Calculated properties

ωB97M-V//ωB97X-D3(BJ) run on gas-phase ligand exchange Pt(MeCp)(CH3)3 + AlH(CH3)2 → PtH(MeCp)(CH3)2 + Al(CH3)3 (remark: not checked against measurements) finished: H(products) − H(reactants) at 298 K = -59.2 kJ/mol, free enthalpy of reaction Δ_rG at 100 °C and 1 bar = -59.1 kJ/mol, free enthalpy of reaction Δ_rG at 200 °C and 1 bar = -59.1 kJ/mol, free enthalpy of reaction Δ_rG at 300 °C and 1 bar = -59.1 kJ/mol, free enthalpy of reaction Δ_rG at 400 °C and 1 bar = -59.2 kJ/mol
harmonic transition-state theory on optB88-vdW//rev-vdW-DF2 run on SiH2OC(CH3)(CHC(CH3)(O))* → SiHOC(CH3)(CHC(CH3)(O))* + H* on Mo(110) (remark: the same calculation in rev-vdW-DF2 missed its lab check on barriers) finished: log₁₀ of the forward rate constant k_f (s⁻¹) at 200 °C = 12.3, log₁₀ of the forward rate constant k_f (s⁻¹) at 300 °C = 12.5, log₁₀ of the forward rate constant k_f (s⁻¹) at 400 °C = 12.6, log10 of the reverse rate coefficient in s⁻¹ per surface site at 300 °C, for unit coverages of the reacting species = 10.1
HSE06 on r²SCAN geometries run on SnO2 (P42/mnm) with Hf on 4.17% of the Sn sites (1.1×10²¹ cm⁻³), periodic array of neutral dopants, at the undoped r2SCAN lattice, no spin-orbit coupling (remark: not checked against measurements) finished: root-mean-square matrix element for electron scattering by dopants, multiplied by the cell volume, at wavevector transfer 0.65 Å⁻¹ and 1.50 eV from the band edge = 66 eV Å³
optB88-vdW//rev-vdW-DF2 run on loss of one H atom from adsorbed C2H5 to the surface, forming CH3CH* and H*, on Si-terminated NiSi2(111) (remark: not checked against measurements) finished: Δ_rE for separately adsorbed species = 1.03 eV
harmonic transition-state theory on r²SCAN+rVV10//rev-vdW-DF2 run on surface reaction NH3(ads) + F(ads) → NH2(ads) + HF(ads) on Al/Ir-terminated IrAl(110) (remark: the same calculation in rev-vdW-DF2 missed its lab check on barriers; a lower minimum lies just before the saddle) finished: log10 of the site-normalized forward rate constant in s⁻¹ at unit coverages, 200 °C = 1.0, log10 of the site-normalized forward rate constant in s⁻¹ at unit coverages, 300 °C = 2.8, log10 of the site-normalized forward rate constant in s⁻¹ at unit coverages, 400 °C = 4.1
LAK on r²SCAN geometries run on amorphous In-Ga-Zn oxide (In:Ga:Zn = 2:1:1), O atom (of a hydroxyl; neighbours Zn at 1.94 Å (which has 4 O), Zn at 2.10 Å (5 O), In at 2.21 Å (5 O); H at 1.060 Å; 1.06 Å from the defect) at interstitial H (charge -1; as a hydroxyl; nearest metals Zn at 2.1 Å, Zn at 2.3 Å, Ga at 2.3 Å, In at 2.7 Å and In at 3.0 Å) (remark: such values missed their lab check; a learned potential made the glass; it may ionize in a larger cell; metals trap two of the electrons, and in HSE06 such forms are almost never as stable as charge +1) finished: oxygen-17 quadrupolar coupling C_Q = 2.18 MHz, quadrupolar asymmetry parameter η_Q = 0.75
harmonic transition-state theory on r²SCAN+rVV10//rev-vdW-DF2 run on loss of one H atom from adsorbed CH3CCH2 to the surface, forming CH3CCH* and H*, on Al-terminated Al3Ti(110) (remark: the same calculation in rev-vdW-DF2 missed its lab check on barriers) finished: log₁₀ of the forward rate constant k_f (s⁻¹) at 200 °C = 8.6, log₁₀ of the forward rate constant k_f (s⁻¹) at 300 °C = 9.3, log₁₀ of the forward rate constant k_f (s⁻¹) at 400 °C = 9.8, log10 of the reverse rate coefficient in s⁻¹ per surface site at 300 °C, for unit coverages of the reacting species = 7.1
r²SCAN+rVV10 run on substrate-free Hf0.5Zr0.5O2 film with a thickness of 5 cation layers, cut parallel to the (111) plane of the polar Pca21 crystal, polar axis c, Hf and Zr in alternate planes, bare (remark: this method missed its lab check) finished: expansion (+) or contraction (−) of the 1–2 cation layer spacing relative to bulk (numbering starts at the face the polarization points toward) = 0.1 %, expansion (+) or contraction (−) of the 2–3 cation layer spacing relative to bulk (numbering starts at the face the polarization points toward) = 0.5 %, expansion (+) or contraction (−) of the 3–4 cation layer spacing relative to bulk (numbering starts at the face the polarization points toward) = 0.4 %, expansion (+) or contraction (−) of the 4–5 cation layer spacing relative to bulk (numbering starts at the face the polarization points toward) = 0.0 %